The point defect C(Sb) in orthorhombic CaAgSb (Pnma, No. 62) (at the defect's most favorable μ limit) was studied in r²SCAN with HSE06 band edges, where its E_f(q = 0, EF = E_VBM) equals 3.24 eV and its E_f(q = -1, EF = E_VBM) equals 3.24 eV. Within r²SCAN+rVV10 with HSE06 band edges, the point defect Y(Cd) in orthorhombic CsYCdSe3 (Cmcm, No. 63) (remark: further charges may be stable) is found to have an unpaired electron count at charge +1 of 0.00 and an unpaired electron count at charge 0 of 1. Interstitial H in Sr2MgWO6 (I4/m) was studied in r²SCAN with HSE06 band edges (remark: further charges may be stable), where its ZPL position for hole capture by a center of charge 0 equals 3.60 eV, its relaxation energy E_rel (hole capture, initial charge 0) equals 0.99 eV, its mean energy of the phonons coupled to hole capture by a centre of charge 0 equals 80 meV, its HR factor S, lower limit (h⁺ capture, charge state 0) equals 12.3, its classical activation barrier to radiationless hole capture at a centre of charge 0 equals 1.72 eV and its luminescence peak if a centre of charge 0 captures a hole radiatively equals 2.61 eV. A nearest-neighbor O(i)–O(i) pair in bixbyite In2O3 was studied in hybrid DFT (HSE06), where its trap level Et − Ev (2+/+) equals 0.70 eV, its trap depth Ec − Et (2+/+) equals 1.91 eV, its trap level Et − Ev (+/0) equals 1.10 eV, its trap depth Ec − Et (+/0) equals 1.50 eV, its trap level Et − Ev (0/2-) equals 2.40 eV and its trap depth Ec − Et (0/2-) equals 0.20 eV.